N₂O/AlN(101̄0) adsorption system with a bare substrate, coverage 1.08 per nm², intact by rev-vdW-DF2//r2SCAN+rVV10 (remark: not checked against measurements) => E_ad (negative values indicate attraction to the surface) -1.64 eV